Simulation summary

When the reaction NiCp(NO)* + H* → Ni(NO)* + CpH* on Si-terminated NiSi2(111) is calculated with rev-vdW-DF2 (remark: this method missed its lab check; a much lower path may exist), the E_a relative to separately adsorbed reactants is 1.58 eV. We ran ωB97M-V//ωB97X-D3(BJ) on the gas-phase dissociative electron attachment e⁻ + Sn(CH2tBu)Cl3 → SnCl3⁻ + CH2tBu (remark: not checked against measurements) and found that its reaction threshold energy from thermochemistry at 0 K is -1.18 eV. We ran rev-vdW-DF2 on an ordered monolayer of the thiol C11H24OS (R-SH → RS* + ½ H2, R = 11-hydroxyundecyl) on Mo(110) (clean surface) (4.09 × 10¹⁴ molecules/cm², 2 per cell) and found that its number of gauche defects in the chains is 0 per cell, its average number of bonds anchoring the adsorbate to the surface is 3.5 per molecule and its mean bond length between adsorbate S and surface Mo is 2.52 Å. We ran HSE06 on r2SCAN geometries on an O atom (bonded to 3 In; 3.75 Å from the defect) at interstitial H (charge -1; as a hydroxyl; nearest metals Zn at 2.6 Å, In at 2.7 Å, In at 2.8 Å, In at 3.0 Å and Ga at 3.2 Å) in amorphous indium gallium zinc oxide with an atomic ratio of In:Ga:Zn = 2:2:1 (remark: such values missed their lab check; a learned potential made the glass; metals trap two of the electrons, and in HSE06 such forms are almost never as stable as charge +1; includes a lasting rearrangement of the glass) and found that its ¹⁷O quadrupole coupling constant (C_Q) is 5.55 MHz. When a tungsten interstitial defect in monoclinic HfO2 [P21/c] (charge +1, spin 1/2, about C1 symmetry, nucleus: W with 6 O at 2.09 to 2.21 Å and 4 Hf at 2.59 to 2.84 Å, part of the defect and with the most spin) is calculated with PBEsol on HSE06 geometries (remark: transition-metal guests' couplings missed their lab check; much of the isotropic part may be the PAW potential's error; the PAW potential made test molecules' isotropic parts too large; the orbital term is left out, and may be large; the isotropic part lacks core polarization), the tungsten-183 isotropic HFCC is 281 MHz. When the reaction WCl4* + H2 → WHCl3* + HCl on O-WCl4*-bearing amorphous Al2O3 surface with 7.2 OH per nm², made by O-H* + WCl5 → O-WCl4* + HCl (1.11 nm² supercell, gas pressure 10 Pa) is calculated with transition-state theory on HSE06-D3(BJ)//r2SCAN+rVV10 (remark: not checked against measurements; one patch of a glass that a learned potential made; the precursor's own reaction is doubtful; the slab has a lower form), the activation energy for reaction out of the adsorbed state from the Arrhenius equation at 250 °C is 0.97 eV, the log10 of the forward rate constant from the adsorbed state (s⁻¹) at 250 °C is 2.4, the log10 of the rate constant of the reverse reaction in s⁻¹ at 250 °C is 6.6, the Arrhenius-form activation energy for release of the gaseous product from the surface at 250 °C is 0.44 eV, the log10[k_des(product) (s⁻¹)] at 250 °C is 10.9 and the log10 of the reactive uptake coefficient at 250 °C is -12.7. When H3O⁺-assisted Si–O bond scission of SiH3-OH by aqueous HF (reactants plus 3 explicit H2O, preformed etchant complex conc. 1 M, associative mechanism) is calculated with DLPNO-CCSD(T)/CBS//B3LYP-D4 plus ωB97M-V/SMD solvation (remark: this method missed its lab check), the ΔG‡(25 °C, largest rise from reactants or any earlier minimum) is 51.7 kJ mol⁻¹ and the lg(k/s⁻¹) per bond from Eyring theory at 25 °C and c(preassociated etchant) = 1 mol/L is 3.7. We ran r2SCAN + Boltzmann transport on A15 Mo3Sn [Pm-3n] (remark: this method missed its lab check) and found that its carrier mean free path of the electrons at 295 K, as the ρλ product over the electron-phonon resistivity is 5.56 nm and its current-weighted electron mean free path at 295 K is 5.73 nm. We ran rev-vdW-DF2 on the band of the Si-H stretch of SiH bonded to three Si (5 modes per cell) at the reacting site before the step Si-H* + MoCl5 → Si-MoCl4* + HCl on Si(100)-(2×1), with one H on each dimer atom (1.2 nm² cell) (remark: not checked against measurements) and found that its out-of-plane IR intensity per cell is 87 km/mol. We ran scalar-relativistic r2SCAN on an isolated neutral Rh–Pd atom pair (lowest-lying state found, taken as positive with the positive pole at Pd) and found that its dipole moment at a separation of 1.4 Å is -0.19 D, its dipole moment at a separation of 1.5 Å is -0.21 D, its dipole moment at a separation of 1.6 Å is -0.28 D, its dipole moment at a separation of 1.8 Å is -0.28 D, its dipole moment at a separation of 2 Å is -0.29 D and its dipole moment at a separation of 2.2 Å is -0.32 D. When the reaction Hf(NEtMe)4 → Hf(NEtMe)3* + NEtMe* (Hf(NEtMe)4 = tetrakis(ethylmethylamido)hafnium) at a full inhibitor layer of butanal (bound by butanal → C4H7O* + ½ H2; 3.8 per nm²), less one molecule per cell, on bare Ru(0001) (1.57 nm² cell) is calculated with r2SCAN+rVV10, the d_TS(Hf–N), reacting atoms is 3.30 Å and the d_TS(N–Ru), reacting atoms is 2.09 Å. We ran PBEsol on the band of the antisymmetric C-H stretch of CH3 bonded to C (2 modes per cell) at the reacting site after the step O-H* + Si(nPr)Cl3 → O-Si(nPr)Cl2* + HCl on amorphous SiO2 with 4.1 OH per nm² (1.5 nm² cell) (remark: such values missed their lab check in r2SCAN+rVV10; one small patch, and a learned potential made the glass; the product may have lower forms) and found that its intensity-weighted ⟨ν̃_harm⟩ is 3028 cm^-1. We ran ωB97X-D3(BJ) on the gas-phase ligand exchange Al(CH3)3 + AlH3 → AlH(CH3)2 + AlH2(CH3) and found that its new Al–H bond length in the first product is 1.59 Å, its BO_Mayer(Al–H) of the new bond in product 1 is 0.94, its q_Al (Hirshfeld, product 1) is 0.55 e, its Al-C bond length in the second product (bond formed by the reaction) is 1.95 Å, its Mayer bond order of the new Al-C bond in the second product is 1.07 and its Hirshfeld charge on Al in the second product is 0.52 e. We ran r2SCAN-D4//PBE0-D3(BJ) on the gas-phase reaction Sc(OtBu)3 + NH3 → Sc(NH2)(OtBu)2 + tBuOH (remark: not checked against measurements) and found that its ΔH_298K for the reaction is 76.9 kJ mol⁻¹. We ran r2SCAN on an O atom (bonded to 1 In and 3 Zn; 3.23 Å from the defect) at an O vacancy (charge 0; the missing O was bonded to 1 In and 3 Zn; nearest metals Zn at 1.7 Å, Zn at 1.8 Å, Zn at 2.1 Å, In at 2.2 Å and Zn at 2.9 Å) in amorphous In-Zn oxide (In:Zn = 1:5) (remark: such values missed their lab check; a learned potential made the glass; it may ionize in a larger cell) and found that its ¹⁷O quadrupole coupling constant (C_Q) is -1.39 MHz and its electric field gradient asymmetry parameter is 0.30. When Ta-site Si impurity at the edge dislocation (b = 1/2⟨111⟩) in Ta [Im-3m] (slip vector 1/2⟨111⟩ on (110), line sense along ⟨112⟩, one defect per 8.0 Å of dislocation length) is calculated with PBEsol (remark: the same calculation in r2SCAN missed its lab check), the binding energy to the dislocation (positive = attractive) is 1.02 eV. We ran RPBE on W(110) with a top layer of composition W0.75Ag0.25 (remark: the added element's arrangement is assumed) and found that its E_vac − E_F is 4.68 eV. When wurtzite Al0.67Sc0.33N with 8.33% La on the cation sublattice ((0001) film, -1% biaxial strain, one Al28Sc16La4N48 SQS) is calculated with PBEsol (remark: not checked against measurements), the v_L along c at constant D is 8.00 km s⁻¹. We ran transition-state theory on HSE06-D3(BJ)//r2SCAN+rVV10 on (2,4-dimethylpentadienyl)(ethylcyclopentadienyl)ruthenium adsorbed on a full inhibitor layer of acetic acid (bound by AcOH + NH2* → C2H3O2* + NH3; 4.3 per nm²), less one molecule per cell, on amorphous Si3N4 with 4.3 NH2 and 4.3 NH per nm² (1.16 nm² cell) (remark: not checked against measurements; one patch of a glass that a learned potential made; the slab has a lower form; with estimated vibrations) and found that its Arrhenius activation energy for molecular desorption (250 °C) is 0.95 eV, its log10[k_des,mol (s⁻¹)] at 150 °C is 7.5, its log10[k_des,mol (s⁻¹)] at 250 °C is 9.7 and its log10[k_des,mol (s⁻¹)] at 350 °C is 11.2. When an O atom (bonded to 3 Ga; 3.37 Å from the defect) at an O vacancy (charge +2; the missing O was bonded to 3 Ga; nearest metals Ga at 2.6 Å, Ga at 2.8 Å, Ga at 2.8 Å, Ga at 3.0 Å and Ga at 3.2 Å) in amorphous Ga2O3 is calculated with r2SCAN (remark: not checked against measurements; a learned potential made the glass; without the cell's charged background, about 0.2 eV higher per unit of positive charge; with the core hole its sign may differ), the initial-state ΔBE(O 1s) vs. the O mean in the defect-free film is -0.51 eV and the initial-state oxygen 1s core-electron binding energy minus that of the same atom without the defect is 0.12 eV. We ran PBE0-D3(BJ)//ωB97X-D3(BJ) on the gas-phase dissociative electron attachment e⁻ + P(vinyl) → P + C2H3⁻ (remark: not checked against measurements) and found that its reaction threshold energy from thermochemistry at 0 K is 3.12 eV. We ran r2SCAN on AlNi [Pm-3m] (stretched along [111], otherwise unconstrained) (remark: past the first instability in r2SCAN) and found that its d_min(Ni–Al) at peak stress (neighbor pairs of the unstrained lattice) is 2.45 Å, its max. Ni-Al interatomic distance at max. stress (zero-strain neighbor list) is 3.10 Å, its d_min(Ni–Ni) at peak stress (neighbor pairs of the unstrained lattice) is 3.03 Å, its length of the longest original Ni–Ni bond at the stress maximum is 3.03 Å, its d_min(Al–Al) at peak stress (neighbor pairs of the unstrained lattice) is 3.03 Å and its length of the longest original Al–Al bond at the stress maximum is 3.03 Å. We ran ωB97X-D3(BJ) on gaseous Hnacnac (name: N,N'-dimethyl-2,4-pentanediimine (enamine)) and found that its least positive CH3 fragment charge (Hirshfeld) is 0.06 e, its maximum Hirshfeld group charge q_max(CH3) is 0.10 e, its Hirshfeld charge on each C atom that bears no H is 0.06 e, its sum of Hirshfeld atomic charges in the NH group is -0.02 e, its sum of Hirshfeld atomic charges in the CH group is -0.12 e and its Hirshfeld charge of the N atom with no attached H is -0.21 e. When the band of the wag of CH2 bonded to C and N (mixed with the umbrella of CH3 bonded to C; 3 modes per cell) at the reacting site after the step Ge-H* + Hf(NEtMe)4 → Ge-Hf(NEtMe)3* + HNEtMe on Ge(100)-(2×1):H with one H bonded to each Ge of every dimer (1.3 nm² supercell) is calculated with r2SCAN+rVV10 (remark: the product may have lower forms), the intensity-weighted ⟨ν̃_harm⟩ is 1373 cm^-1.